According to r2SCAN+D3(BJ), ordered Si₀.₅Ge₂.₅N₄ [I-4, No. 82] (remark: doubtful: it includes the strain energy of another functional's geometry) has a Si₃N₄–Ge₃N₄ mixing energy (I-43d endmembers as reference) of 3.548 meV atom⁻¹.